At the r²SCAN on HSE06 geometries level, a Ti-for-Hf substitution (TiHf) in ferroelectric orthorhombic HfO$_2$ (charge +2, spin 1, about C1 symmetry, nucleus: Hf with 7 O at 2.02 to 2.28 Å, 2.28 Å from the atom with the most spin) (remark: a lower, rearranged state exists; the electron may be partly the host's own) shows a Voronoi spin population of the atom of -0.011 electrons.